Simulation summary

[r²SCAN+rVV10] OH-containing amorphous SiO2 (OH/Si molar ratio 1/6, cell composition Si36O75H6), reaction Si-O + NH3 → Si-NH2 + H-O of one molecule with one Si-O bond, representative scissile bond of 1.62 Å, attacked Si center 4-fold coordinated by O, departing O 2-fold by Si with a bond angle of 137° (remark: the glass is a bond-switching model): zero-point correction to the energy of the molecule beside the bond before it reacts (relative to the free gas and the empty glass) = 0.09 eV, zero-point correction to the transition-state energy (relative to the free gas and the empty glass) = 0.11 eV, zero-point correction to the reaction energy (from the free gas and the empty glass) = 0.10 eV
[r²SCAN+rVV10] hydrogenated amorphous silicon nitride (SiN:H) with 20% H (modelled as Si44N62H26), reaction Si-H + H2S → Si-SH + H2 of one molecule with one Si-H bond, at one 1.48 Å bond picked as typical, with the attacked Si bonded to 2 H and 2 N, and the leaving H to 1 Si (remark: the glass is a bond-switching model; other bonds change too): zero-point correction to the energy of the molecule beside the bond before it reacts (relative to the free gas and the empty glass) = 0.15 eV, zero-point correction to the transition-state energy (relative to the free gas and the empty glass) = 0.05 eV